First-principles data

We ran r²SCAN-D4//ωB97X-D3(BJ) on the gas-phase electron-impact dissociative ionization SnH2(NH3) + e⁻ → H⁺ + SnH(NH3) + 2e⁻ (remark: not checked against measurements) and found that its reaction threshold energy from thermochemistry at 0 K is 16.30 eV. When an N dangling bond (backed by three Ga) near the interface of SiO2 on the polar faces of Al0.25Ga0.75N (0.9 Å into the Al0.25Ga0.75N from interface 2, the N face, (000-1), of Al0.25Ga0.75N against SiO2, total charge +1, reaction: N-H + H on an anion → bare N + H2) is calculated with DFT (r2SCAN) (remark: one path at one site in one model; a lower spin state wasn't relaxed; not checked against measurements), the ΔE‡ (forward) is 5.69 eV. When a C atom (bonded to 3 C and Ru; one of 2 alike) of intact adsorbed tricarbonyl(2,3-dimethylbutadiene)ruthenium on Ru(0001)-(2×2) with 0.25 ML of O in hcp sites (adsorbate coverage of 0.99 per nm²) is calculated with r²SCAN ΔSCF on r²SCAN+rVV10 geometries (remark: its lab check passed, but had no case like this; at best metastable, as a reacted form is lower), the C 1s core-level binding energy relative to E_F (calibrated against one experimental peak) is 284.82 eV. We ran collision-limit rate theory on PBE0-D3(BJ)//ωB97X-D3(BJ) on the gas-phase ligand-exchange reaction TaF5 + BH3 → TaHF4 + BH2F (remark: not checked against measurements; no saddle was found, and the real rate may be far lower) and found that its log10 k_∞ at 100 °C (upper limit, k_∞ in cm³ molecule⁻¹ s⁻¹) is -10.7, its log10 k_∞ at 200 °C (upper limit, k_∞ in cm³ molecule⁻¹ s⁻¹) is -10.2, its log10 k_∞ at 300 °C (upper limit, k_∞ in cm³ molecule⁻¹ s⁻¹) is -9.8 and its log10 k_∞ at 400 °C (upper limit, k_∞ in cm³ molecule⁻¹ s⁻¹) is -9.6.